Computed values

Task: estimate the rev-vdW-DF2 result for decomposition of AlH(CH3)2* to Al(CH3)2* + H* on Al/Ni-terminated NiAl(110) preloaded with 3.0 (EtCp)/nm² (in-plane cell area 1.64 nm²) (remark: this method puts whole depositions too far uphill).
Answer: reaction energy with each species adsorbed separately 0.08 eV

Task: estimate the RPBE on r2SCAN geometries result for Re migration by the interstitial mechanism in RhSi (space group Pnma) (axes b < a < c) (remark: not checked against measurements).
Answer: activation energy for migration in the [010] direction 1.34 eV, in-plane migration barrier, (001) plane 2.20 eV, migration barrier in all three dimensions 2.35 eV, highest saddle-point energy along the Re diffusion path relative to bulk Re 5.11 eV, relative energy of the true interstitial configuration, referenced to the most stable configuration with the atom on a host site 0.35 eV and activation energy for migration as a true interstitial, with no stop on a host atom's site 0.99 eV

Task: estimate the DD-PBE0 on HSE06 geometries result for the F-Ti pair (F_O–Ti_Hf) in ferroelectric orthorhombic hafnia (charge 0, spin 1/2, on the O site with 3 Hf at a mean 2.10 Å, about C1 symmetry, nucleus: Hf with 7 O at 2.04 to 2.24 Å, 3.9 Å from the atom with the most spin) (remark: hardly checked against measurements for such a metal; the electron may be partly the host's own; the isotropic part lacks core polarization).
Answer: Hf-177 isotropic HFCC 3.67 MHz and ¹⁷⁷Hf anisotropic hyperfine parameter b (A∥ = a + 2b) 0.29 MHz

Q: What does HSE06 on r2SCAN geometries give for V replacing B at a full screw dislocation in boron nitride (space group F-43m) (Burgers vector 1/2⟨110⟩, line along ⟨110⟩, lowest-energy core found, one defect per 10.2 Å of dislocation line) (remark: not checked against measurements)?
A: The 0/-1 charge-state transition energy in the bulk crystal, away from the dislocation, referenced to the bulk valence band edge is 5.47 eV.

Task: estimate the r2SCAN on r2SCAN+rVV10 geometries result for an unsupported (111) nanosheet comprising 10 cationic layers of orthorhombic Pca21-Hf0.5Zr0.5O2 ([001] polar axis, Hf and Zr on alternating atomic planes, coverage per 45 Å² of 1 OH⁻ (positive face) and 1 H⁺ (negative face)) (remark: not checked against measurements; sensitive to the arrangement of H).
Answer: vacuum level difference between the polar faces (positive minus negative) 0.94 eV

Q: What does HSE06 on r2SCAN geometries give for an O atom (bonded to 3 In and 1 Ga; 3.18 Å from the defect) at interstitial H (charge -1; as H on metal; nearest metals Ga at 1.6 Å, Ga at 2.0 Å, Ga at 2.9 Å, Ga at 3.0 Å and In at 3.1 Å) in amorphous In-Ga oxide (In:Ga = 1:2) (remark: such values missed their lab check; a learned potential made the glass; usually not the lowest form at this charge; the sign means little, as η is near 1)?
A: The ¹⁷O C_Q is 2.25 MHz.

Q: What does HSE06 on r2SCAN+rVV10 geometries give for α-In2Se3-structured bilayer In2S3 with cation coordination 4-6-6-4 and site sequence AbBcA BaCcB from bottom to top (under 8 GPa of vertical compressive stress, atomic planes lettered upward, capitals mark anions) (remark: not checked against measurements; a layer's own planes slip at some shifts, so it may keep its form only by symmetry)?
A: The theoretical band-gap energy is 1.36 eV.

Task: estimate the optB86b-vdW on r2SCAN geometries result for vacancy-mediated migration of Ti in Al1 Ir1 (space group Pm-3m) (replacing iridium, with an iridium-site vacancy as its partner) (remark: not checked against measurements; an upper bound; activation energies built on it missed their lab check).
Answer: migration barrier in all three dimensions 4.50 eV and highest saddle-point energy for solute jumps, relative to the most stable solute–vacancy pair 2.28 eV

Task: estimate the DFT-HSE06 result for Ca on Pb's site in rock-salt PbSe (space group Fm-3m) (with the pure elements as reservoirs) (remark: not checked against measurements).
Answer: formation energy for EF in the middle of the band gap -3.13 eV, favoured charge state with the Fermi energy at the middle of the band gap 0.00 e and charge-state 0 formation energy (EF at the VB maximum) -3.13 eV

Q: What does DFT-r2SCAN give for C on Al's site next to Si on Al's site in α-Al2O3 (space group R-3c) (charge +1, C3 symmetry, atom: the defect's Si, with 6 O as neighbours)?
A: The on-site IFC along the stiffest principal axis (rest of the lattice fixed) is 29.2 eV/Å², the on-site IFC (intermediate axis, other atoms fixed) is 29.1 eV/Å² and the on-site force constant along the softest direction (all other atoms fixed) is 23.0 eV/Å².

Task: estimate the PBE0-D3(BJ)//ωB97X-D3(BJ) result for the gas-phase dissociative ionization e⁻ + Cu(nacnac)(SMe2) → Cu(SMe2) + nacnac⁺ (rearranged) + 2 e⁻ (nacnac: N,N'-dimethyl-2,4-pentanediiminato) (remark: not checked against measurements).
Answer: Eth (thermochemical, 0 K) 8.21 eV

Q: What does HSE06 on r2SCAN geometries give for an O atom (bonded to 2 In and 1 Ga at 1.88 to 2.15 Å) in In-Ga-O in the amorphous phase (In:Ga at. ratio 2:1) (defect-free, melt-quenched sample 5) (remark: such values missed their lab check; a learned potential made the glass)?
A: The ¹⁷O C_Q is 4.45 MHz.